We ran r2SCAN+rVV10 on vacancy-compensated In-doped Pca2₁ ZrO2, In on 6.25% of cation sites and vacancies on 1.56% of O sites (zero stress, single Zr30In2O63 SQS cell, homogeneous polarization switching with polar and spacer layers interchanged) and found that its mean anion shift relative to the cation sublattice is 0.545 Å and its path-averaged effective charge of an anion is -1.96 e.
When the 11 O atoms (those within 4 Å of the defect) at an O vacancy (charge +2; the missing O was bonded to 1 Ga and 2 Zn; nearest metals Zn at 2.0 Å, Zn at 2.0 Å, Ga at 2.6 Å, Ga at 2.9 Å and In at 3.7 Å) in InGaZnO4 in the amorphous phase is calculated with DFT-r2SCAN (remark: not checked against measurements; a learned potential made the glass; includes a lasting rearrangement of the glass; without the cell's charged background, about 0.2 eV higher per unit of positive charge), the site-averaged initial-state O 1s CLBE shift relative to the same sites without the defect is 0.13 eV.
We ran RPBE on r2SCAN+rVV10 geometries on an MFM capacitor at V = 0 (film: Pca21 Hf0.5Zr0.5O2 (001), both electrodes: W (110)) (8 cation planes thick, ordered alloy, bcc W strained to fit the film, abrupt single-domain model, polarization counted from cubic fluorite, with 1 O removed for each outermost cation at its top interface, polarized toward the top interface) (remark: the same calculation in HSE06 missed its lab check) and found that its Schottky barrier for electrons Φ_Bn (P away from the contact) is 1.21 eV, its electron Schottky barrier height with polarization pointing toward the interface is 0.41 eV, its hole Schottky barrier height with polarization pointing away from the interface is 2.91 eV and its hole barrier height for polarization directed toward the interface is 3.72 eV.
When diamond cubic elemental silicon is calculated with r2SCAN + 3- and 4-phonon and isotope scattering (remark: not checked against measurements), the ⟨τ_ph⁻¹⟩ (1 THz, 300 K) is 1.0 ns⁻¹, the ⟨τ_ph⁻¹⟩ (1.5 THz, 300 K) is 2.7 ns⁻¹, the ⟨τ_ph⁻¹⟩ (2 THz, 300 K) is 5.5 ns⁻¹, the ⟨τ_ph⁻¹⟩ (3 THz, 300 K) is 14 ns⁻¹, the ⟨τ_ph⁻¹⟩ (4 THz, 300 K) is 41 ns⁻¹ and the ⟨τ_ph⁻¹⟩ (6 THz, 300 K) is 53 ns⁻¹.